Computed values

| crystal | symmetry | system | functional | remark | result |
|---|---|---|---|---|---|
| tetragonal SrTiO3 | I4/mcm | point defect Tc_Ti, net spin moment: 0 μB for charge +3, 1 μB for charge +2 | r2SCAN meta-GGA | depends on the cell's size; may include a distortion of the host itself; such energies were too low in their lab check | vertical emission energy for radiative capture of an electron by the defect in charge state +3 0.70 eV; vertical electron photoionization energy of the defect in charge state +2 2.17 eV; vertical emission energy for radiative hole capture at charge state +2 0.13 eV; vertical excitation energy from the VBM to the defect level, initial charge state +3 1.61 eV |
| α-Al2O3 | R-3c | Be on Al's site, net spin 1 μB at charge 0 and 0 μB at charge -1 | HISS | such values missed their lab check | vertical emission energy for radiative capture of an electron by the defect in charge state 0 6.04 eV; vertical electron photoionization energy of the defect in charge state -1 9.29 eV; vertical emission energy for radiative hole capture at charge state -1 0.16 eV; vertical excitation energy from the VBM to the defect level, initial charge state 0 3.41 eV |
| Si2N2O | Cmc21 | Ni on Si's site, net spin 5 μB at charge +1 and 4 μB at charge 0 | r2SCAN meta-GGA | the spin is unsure; one charge would lose its carrier to a band; such energies were too low in their lab check | vertical emission energy for radiative capture of an electron by the defect in charge state +1 5.16 eV; vertical excitation energy from the VBM to the defect level, initial charge state +1 0.47 eV |
| cubic CaF2 | - | point defect O_F, net spin moment: 1 μB for charge +2, 0 μB for charge +1 | r2SCAN meta-GGA | one charge would lose its carrier to a band; such energies were too low in their lab check | vertical emission energy for radiative capture of an electron by the defect in charge state +2 5.80 eV; vertical excitation energy from the VBM to the defect level, initial charge state +2 2.23 eV |
| diamond (C) | - | point defect Tc_C, net spin moment: 2 μB for charge +1, 1 μB for charge 0 | HSE06 hybrid DFT | such energies were too low in their lab check | vertical emission energy for radiative capture of an electron by the defect in charge state +1 4.05 eV; vertical electron photoionization energy of the defect in charge state 0 4.13 eV; vertical emission energy for radiative hole capture at charge state 0 1.17 eV; vertical excitation energy from the VBM to the defect level, initial charge state +1 1.25 eV |
| 4H-SiC | - | nearest-neighbor C_Si–F_C pair, Si_h–C_k site pair, total magnetization 0 μ_B (q = +1) and 1 μ_B (q = 0) | HSE06 hybrid DFT | may be a broken-symmetry spin state; such energies were too low in their lab check | vertical emission energy for radiative capture of an electron by the defect in charge state +1 0.42 eV; vertical electron photoionization energy of the defect in charge state 0 1.80 eV; vertical emission energy for radiative hole capture at charge state 0 1.34 eV; vertical excitation energy from the VBM to the defect level, initial charge state +1 2.72 eV |
| monoclinic Ga2O3 | - | point defect Ca_Ga, Ga site, CN = 6 (O), d_avg = 2.00 Å, M = 1 μB (q = 0), 0 μB (q = -1) | HISS | the host also self-traps holes; such values missed their lab check | vertical emission energy for radiative hole capture at charge state -1 0.06 eV; vertical excitation energy from the VBM to the defect level, initial charge state 0 2.90 eV |
| rutile TiO2 | P4_2/mnm | point defect Tc_Ti, net spin moment: 1 μB for charge +2, 2 μB for charge +1 | HISS | depends on the cell's size; the host also self-traps holes; such values missed their lab check | vertical emission energy for radiative hole capture at charge state +1 0.49 eV; vertical excitation energy from the VBM to the defect level, initial charge state +2 2.59 eV |